Calculated properties

Calculations on Bi2FeO6Sc in R3, rhombohedral (sheared by +2.25% between the [11-20] and [0001] axes) with PBEsol0 (remark: not the ground state) yield a computed bandgap energy of 4.17 eV.